Computed values

| Formula | Symmetry | Case | Method | Result |
|---|---|---|---|---|
| Mg2LaY2 | Cmcm | - | DFT (PBEsol) | density of states within about 0.2 eV of the Fermi level 1.167 states/eV per atom; shear modulus (Hill average) 21.17 GPa; Young's modulus (Hill average) 53.99 GPa; Poisson's ratio (Hill average) 0.276; longitudinal speed of sound in a polycrystal 4.018 km/s; transverse speed of sound in a polycrystal 2.237 km/s |
| InSnI3 | R-3 | (11-20) face, 8.0 Å slab | DFT-LDA | ionization potential 5.66 eV |